Calculations on gaseous InCl(OtBu) (name: (tert-butoxo)chloroindium) with ωB97M-V without VV10//ωB97X-D3(BJ) yield a dipole moment of 3.83 D. With ωB97M-V/C-PCM//B3LYP-D4, we obtain for the aqueous cleavage of the Si-N bond of Si(NH2)2F-NHSiH3 (a cluster model of silicon nitride) by NH2OH (by its O) (3 further explicit waters, etchant at 1 mol/L, associative path) (remark: this method missed its lab check; in ωB97M-V/SMD it lies below a neighboring minimum, so is no barrier from that side) a G(TS3, H transfer) − G(isolated reactants) at 25 °C of 36.9 kJ/mol, a G(TS4) − G(separated reactants) for H transfer at 25 °C of 19.2 kJ/mol, a Gibbs energy of the sixth transition state relative to the separated reactants (H transfer, 25 °C) of 21.1 kJ/mol and a Gibbs energy of the seventh transition state relative to the separated reactants (H transfer, 25 °C) of 27.7 kJ/mol. With optB88-vdW//rev-vdW-DF2, we obtain for the reaction Al(CH3)Br* → AlBr* + CH3* on Al/Sc-terminated Al3Sc(111) (remark: this method puts whole depositions too far uphill) a ΔE_rxn (species adsorbed separately) of 0.41 eV. Calculations on S substituting for Al at the coincidence interface of RhAl(110) with O-terminated α-quartz SiO2(0001) (one solute atom per 1.25 nm², matched at 10:6 surface cells, rotated by 0°, SiO2 strained by 0.9% and -1.1%) with DFT-PBEsol (remark: the same calculation in r2SCAN missed its lab check; an idealized interface, with no sites tried inside the SiO2; the partner has distorted; a lower structure may exist; the conductor would break within itself first; the fracture surfaces are metastable; the bare oxygen-rich face may have a lower form) yield a Rice-Wang change in work of separation per solute atom, solute on the RhAl fracture surface (negative if embrittling) of -3.37 eV.